DFT results

Q: What does PBEsol give for Cd1 Mg1 O6 Zn4 (Cm, monoclinic)?
A: The minimum distance from Zn to its nearest neighbors is 1.937 Å and the longest Zn–neighbour distance in the first coordination sphere is 1.996 Å.

Q: What does PBEsol give for MgZnSi2N4 (P21)?
A: The minimum distance from Zn to its nearest neighbors is 2.034 Å and the longest Zn–neighbour distance in the first coordination sphere is 2.064 Å.